{"compound": "initially bare W(110), then modified (added H: 3.5 per nm²)", "system": "recoil ejection of W from the surface, kick along the outward normal to the W atom, which has 10 W-W and 1 W-H bonds to the surface and lies 1.06 Å below the highest atom, 0.85 nm² cell at 0 K, one trajectory after a recoil of 11.21 eV", "method": "r2SCAN molecular dynamics", "force pulling the W back (at 16.19 fs) [eV/Å]": 3.55, "force pulling the W back (at 31.59 fs) [eV/Å]": 3.15, "force pulling the W back (at 49.19 fs) [eV/Å]": 3.91, "force pulling the W back (at 68.99 fs) [eV/Å]": 3.55, "force pulling the W back (at 94.83 fs) [eV/Å]": 2.64, "force pulling the W back (at 124.83 fs) [eV/Å]": 1.87}